DFT results

Task: estimate the RPBE//r²SCAN+rVV10 result for the etch step (*N)2(*NH)SiF + H2O(g) → (*N)2SiF(OH)···*NH2 (H2O adding across the Si-N back bond (to *NH)) on β-Si₃N₄(0001) with surface densities of 6.0 NH₂/nm² and 6.0 NH/nm² (A = 1.50 nm² per surface cell) (remark: r2SCAN+rVV10 missed its lab check on barriers).
Answer: activation barrier (from the adsorbed state) 2.11 eV, transition-state energy (relative to the separated reactants) 1.96 eV and reverse barrier 0.72 eV

Q: What does ωB97M-V//r²SCAN+rVV10 give for the ligand transfer F* + NbCl5 → Cl* + NbFCl4, which hands Cl to a top Al atom (originally bonded to 3 O and 3 F) on fluorinated α-Al₂O₃ (0001) surface with an F coverage of 15.3 nm⁻² (A = 1.37 nm² per surface cell) (remark: r2SCAN+rVV10 missed its lab check on barriers; a surface atom is also pulled from its site; the products lie above the transition state; the saddle covers only part of the step)?
A: The activation barrier (from the adsorbed state) is 1.88 eV and the transition-state energy (relative to the separated reactants) is 1.47 eV.

Task: estimate the rev-vdW-DF2//r²SCAN+rVV10 result for the etch step (*Ge)(*Si)(*SiCl)SiCl + HCl(g) → (*Ge)(*SiCl)SiCl2 + *SiH (HCl breaking the Si-Si back bond; Ge in place of one of the site's Si neighbours) on silicon (100) surface in the 2×1 reconstruction with one chlorine atom at each end of every dimer (1.18 nm² slab model) (remark: r2SCAN+rVV10 missed its lab check on barriers; a higher saddle may lie on the way).
Answer: activation barrier (from the adsorbed state) 1.50 eV, transition-state energy (relative to the separated reactants) 1.36 eV, reverse barrier 1.28 eV and overall barrier (largest rise from any state to a later one) 1.50 eV

Q: What does rev-vdW-DF2//r²SCAN+rVV10 give for the reaction PH3(g) → PH2* + H* (dissociative adsorption) at the two atoms of one dimer (bare Ge and bare Ge) on H-terminated Si(001)-(2×1) except at the reaction site (lateral cell area of 2.36 nm²) (remark: r2SCAN+rVV10 missed its lab check on barriers)?
A: The activation barrier (from the adsorbed state) is 0.79 eV, the transition-state energy (relative to the separated reactants) is -0.07 eV and the reverse barrier is 1.47 eV.

Q: What does RPBE//r²SCAN+rVV10 give for the etch step *GaCl + Cl2(g) → *GaCl-Cl + Cl (on 1 N) (Cl2 splitting its Cl-Cl bond; once the site has reacted with 1 Cl2) on bare GaN(10-10) (0.99 nm² cell) (remark: not checked against measurements; a barrierless path may exist; a higher saddle may lie on the way; a lower path may exist; the saddle covers only a later part of the step)?
A: The activation barrier (from the start of the path) is 0.56 eV and the transition-state energy (relative to the separated reactants) is -1.33 eV.

Task: estimate the optB88-vdW//r²SCAN+rVV10 result for the reaction RuO3(OH)* + H2 → RuHO2(OH)2* on amorphous HfO2 with 6.7 OH per nm², carrying the product of O-H* + RuO4 → O-RuO3(OH)* (slab cell with a surface area of 1.19 nm²) (remark: not checked against measurements; its electronic state is in doubt; one patch of a glass that a learned potential made; other bonds change too).
Answer: activation barrier (from the adsorbed state) 2.07 eV and transition-state energy (relative to the separated reactants) 1.92 eV

Q: What does HSE06-D3(BJ)//r²SCAN+rVV10 give for the reaction AsH2C(CH3)3(g) → AsHC(CH3)3* + H* (dissociative adsorption) at two bonded surface atoms (bare Ge and bare Ge) on otherwise H-terminated Ge(110) (lateral cell area of 1.36 nm²) (remark: r2SCAN+rVV10 missed its lab check on barriers)?
A: The activation barrier (from the adsorbed state) is 0.84 eV, the transition-state energy (relative to the separated reactants) is -0.47 eV and the reverse barrier is 1.32 eV.

Q: What does optB88-vdW//r²SCAN+rVV10 give for the reaction MoCl5 → MoCl4* + Cl* at a full inhibitor layer of HCOOH (bound by HCOOH → CHO2* + ½ H2; 7.2 per nm²) on Mo (110), bare (slab cell with a surface area of 1.54 nm²) (remark: not checked against measurements; the adsorbed precursor is ionized, so this holds only at about one per cell; the inhibitors move aside, over an unknown barrier)?
A: The activation barrier (from the adsorbed state) is 2.25 eV.